First-principles data

Within r²SCAN, mode I cleavage on (01-12) in hexagonal tantalum nitride (P-6m2) (WC-type structure, cut between atomic planes 0.42 Å apart, with N outermost on one side and Ta on the other) (remark: not checked against measurements; r2SCAN probably overstates the clean faces' magnetism) is found to have an ideal work of separation to form two surfaces relaxed with (1×1) periodicity of 6.63 J/m^2, an unrelaxed cleavage energy (total for both faces) of 8.81 J/m^2, a σ_max of the rigid traction–separation curve of 72.2 GPa, a displacement jump at peak traction of 0.52 Å and a rigid separation energy per cut bond of 1.57 eV.
the surface reaction CH3CH2C_ads → CH3CHC_ads + H_ads on single-crystal Rh(100) was studied in harmonic transition-state theory on optB88-vdW//rev-vdW-DF2 (remark: the same calculation in rev-vdW-DF2 missed its lab check on barriers), where its log10 of the forward rate constant in s⁻¹ at 200 °C equals 7.0, its log10 of the forward rate constant in s⁻¹ at 300 °C equals 8.0, its log10 of the forward rate constant in s⁻¹ at 400 °C equals 8.8 and its common logarithm of the rate constant of the back reaction in s⁻¹ per site, at 300 °C and unit coverages equals 7.6.